DFT results

Formula; Symmetry; Method; Result
CaAu9Al2; I41/amd; r2SCAN meta-GGA; "R at λ = 450 nm 59 %; R at λ = 550 nm 78 %; R at λ = 633 nm 82 %; R at λ = 650 nm 83 %"
MnFe5Rh6; Cmmm; r2SCAN meta-GGA; site-projected magnetic moment of Mn 3.95 μB
MgNiPt2O6; Cmmm; r2SCAN+U shifted to the HSE06 gap; "direct absorption edge (α = 1 μm⁻¹) 3.00 eV; computed absorption onset relative to the band gap 0.31 eV; direct absorption edge (α = 10 μm⁻¹) 3.37 eV; α at 589 nm (direct transitions only) 0.00 per μm; photovoltaic efficiency limit of a 0.5 μm film from direct optical transitions 4.7 %"
Ra2EuSbO6; Fm-3m; r2SCAN meta-GGA; "mean Ra Bader volume 25.8 Å3; mean Eu Bader volume 14.4 Å3; mean Sb Bader volume 8.9 Å3; mean O Bader volume 14.0 Å3"
La2Cu4AuGe3; P-4m2; r2SCAN meta-GGA; heat of formation -0.54 eV/atom
MoNi9Sn2; P4/mmm; r2SCAN meta-GGA; electronic DOS at the Fermi energy 0.79 per eV per atom
Ag3Ga; Pmmn; r2SCAN meta-GGA; "wavelength of the reflectance dip 490 nm; reflectivity at the dip wavelength 59 %"
SrIrPdGaSn; P4/nmm; r2SCAN meta-GGA; "real permittivity ε′ at 633 nm -5.4; Im(ε) at 633 nm 15"
C3H8NaO6P; P21/c; r2SCAN+rVV10; "B/G 1.84; longitudinal sound velocity 4.65 km s⁻¹; vt 2.61 km s⁻¹; vm 2.90 km s⁻¹; θ_Debye 414 K; κph,min 1.3 W m⁻¹ K⁻¹"
Ba2GdTaO6 (barium gadolinium tantalate); Fm-3m; r2SCAN meta-GGA; "principal EFG component Vzz at the Ba site 0.00 ×10²¹ V/m²; principal EFG component Vzz at the Gd site 0.00 ×10²¹ V/m²; principal EFG component Vzz at the Ta site 0.00 ×10²¹ V/m²; principal EFG component Vzz at the O site -1.12 ×10²¹ V/m²; electric field gradient asymmetry η at the oxygen nucleus 0.00; absolute value of the nuclear quadrupole coupling constant of oxygen 0.696 MHz"
YRhAl; P-62m; r2SCAN meta-GGA; "σ_abs/V for a small spherical nanoparticle in water at λ = 400–700 nm 15 μm²/μm³; σ_abs/V for a small spherical nanoparticle in water at λ = 700–1350 nm 5.6 μm²/μm³"
BaLu2O4; Cmcm; r2SCAN meta-GGA; "c-axis hole mass mh,c 2.3 mₑ; hole mass along the a-axis 4.8 mₑ; effective hole mass parallel to b 19 mₑ"
SrLaIn6; P4/mmm; r2SCAN meta-GGA; bulk modulus 45 GPa
C17H18O4; Cc; HSE06 hybrid DFT; computed E_gap 3.38 eV
Sr4AgF10; R-3m; HSE06 hybrid DFT; computed min. direct gap 1.94 eV
Cs2KSc3F12; R-3m; r2SCAN meta-GGA; conduction-band effective mass 5.00 mₑ
Tl2CdCoF6; P2/m; r2SCAN+U; "nearest-neighbour Co–F distance 2.03 Å; nearest-neighbour Cd–F distance 2.15 Å; nearest-neighbour Tl–F distance 3.01 Å"
CaIn; I4/mmm; r2SCAN meta-GGA; "mean Ca Bader volume 15.9 Å3; mean In Bader volume 40.6 Å3"
Mo17O47; P1; r2SCAN+U; "Fermi-level DOS projected onto Mo 4d orbitals (per eV per Mo atom) 0.16; Fermi-level DOS projected onto O 2p orbitals (per eV per O atom) 0.027"
YPt2B; P6222; r2SCAN meta-GGA; "real permittivity ε′ at 633 nm 4.5; Im(ε) at 633 nm 21"
HfZr2Se6; P-31m; r2SCAN+rVV10; "C11 121 GPa; C12 24.6 GPa; C13 8.9 GPa; C33 37.7 GPa; C44 11.3 GPa; C15 3.3 GPa"
TiFe4Ga; F-43m; r2SCAN meta-GGA; "principal EFG component Vzz at the Ti site 0.00 ×10²¹ V/m²; principal EFG component Vzz at the Fe site -8.66 ×10²¹ V/m²; electric field gradient asymmetry η at the iron nucleus 0.00; principal EFG component Vzz at the Ga site 0.00 ×10²¹ V/m²"
RbRhSeS; R3m; r2SCAN meta-GGA; "nearest-neighbour Rh–S distance 2.46 Å; nearest-neighbour Rh–Se distance 2.51 Å; nearest-neighbour Rb–S distance 3.19 Å"
ordered PbSe0.25S0.75; Cmmm; HSE06 hybrid DFT; computed E_gap 0.71 eV
Tb2FeC4; Ibam; r2SCAN meta-GGA; "terbium 5d occupation number per atom 1.9; occupied Tb 5d band centre relative to EF -3.70 eV; iron 3d occupation number per atom 6.8; occupied Fe 3d band centre relative to EF -2.07 eV; carbon 2p occupation number per atom 3.2; occupied C 2p band centre relative to EF -4.70 eV"
TlSnVCl6; P312; r2SCAN+U+rVV10; "vanadium 3d occupation number per atom 3.4; occupied V 3d band center relative to the valence band maximum -2.47 eV; chlorine 3p occupation number per atom 5.4; occupied Cl 3p band center relative to the valence band maximum -3.17 eV"
Mg2Cu3P; P63/mmc; r2SCAN meta-GGA; "absolute value of the nuclear quadrupole coupling constant of copper 12.9 MHz; highest nuclear quadrupole resonance frequency of copper 7.30 MHz; principal EFG component Vzz at the P site 0.01 ×10²¹ V/m²"
NiRh2Pt; P4/mmm; r2SCAN meta-GGA; "principal EFG component Vzz at the Ni site -1.65 ×10²¹ V/m²; electric field gradient asymmetry η at the nickel nucleus 0.00; absolute value of the nuclear quadrupole coupling constant of nickel 6.46 MHz; highest nuclear quadrupole resonance frequency of nickel 3.23 MHz; principal EFG component Vzz at the Rh site 1.03 ×10²¹ V/m²; electric field gradient asymmetry η at the rhodium nucleus 0.38"
Mn6NiRh5; Immm; r2SCAN meta-GGA; "unscreened plasma frequency 4.14 eV; vF,rms 3.92 ×10⁵ m/s; electrical resistivity times electron MFP 13.0 ×10⁻¹⁶ Ω m²; ωp,min 3.98 eV; largest principal value of ωp 4.31 eV; ρ0λ along the best axis 12.2 ×10⁻¹⁶ Ω m²"
Y2Ag3SnTe6; C2/m; r2SCAN+rVV10; heat of formation -0.73 eV/atom
Na2Ag2TiS4; I-42m; r2SCAN+rVV10; "effective mass of conduction electrons within the a–b plane 3.5 mₑ; effective mass of electrons along the crystallographic c axis 8.6 mₑ"
MgZnMo2N4; P-3m1; r2SCAN meta-GGA; E(VB) − E(VB−1) 0.85 eV